First-principles data

Pt₂NiAgCu₈ (space group P2/m) by optB88-vdW (remark: doubtful: it includes the strain energy of another functional's geometry) => formation energy from the elements 0.0 eV atom⁻¹
Pb₆CdSnTe₈ (space group P2/m) by GAM (remark: doubtful: it includes the strain energy of another functional's geometry) => formation energy from the elements -0.2 eV atom⁻¹